First-principles data

r2SCAN gives an In atom (bonded to 5 O; 3.55 Å from the defect) at interstitial H (charge -1; as H on metal; nearest metals Zn at 1.7 Å, In at 1.9 Å, Zn at 2.6 Å, Zn at 3.4 Å and Ga at 3.4 Å) in am-InGaZnO₄ (remark: such values missed their lab check, which had only other elements; a learned potential made the glass; usually not the lowest form at this charge) an indium-115 quadrupolar coupling C_Q of 123 MHz and an asymmetry parameter of the nuclear quadrupole interaction of 0.74.